r2SCAN meta-GGA predicts that W6O15N (#8) has a magnetization M of 0.0 μB per atom.